{"compound": "rhombohedral Sb2Te3", "space_group": "R-3m, no. 166", "system": "Be atom occupying a Sb lattice site, chemical potentials referenced to the elemental phases", "method": "r²SCAN+rVV10 with HSE06 band edges", "remark": "an unsure finite-size correction; not checked against measurements", "ΔHf (EF = E_VBM + Eg/2) [eV]": -0.05, "stable charge state q at midgap EF [e]": -1}